Simulation summary

According to HSE, a Mn atom occupying a Ga lattice site in alpha-GaN (charge +2, spin 1, about C3v symmetry, nucleus: Ga with 4 N at 1.94 to 1.97 Å, 6.08 Å from the atom with the most spin, mean of 6 alike) has a quadrupole coupling eQVzz/h of ⁶⁹Ga of 6.79 MHz, a field-gradient asymmetry η of 0.10 and a net spin on the atom (in its Voronoi cell) of 0.000 electrons.
At the PBEsol on HSE06 geometries level, the N–vacancy complex (N_{O}–Vac_{Ga}) in β-Ga2O3 (charge +3, spin 1/2, on the Ga site with 4 O at a mean 1.84 Å and the O site with 3 Ga at a mean 1.91 Å, about Cs symmetry, nucleus: Ga with 5 O at 1.89 to 2.03 Å, 3.27 Å from the atom with the most spin, mean of 2 alike) shows a quadrupole coupling eQVzz/h of ⁶⁹Ga of 18.2 MHz and a net spin on the atom (in its Voronoi cell) of 0.004 electrons.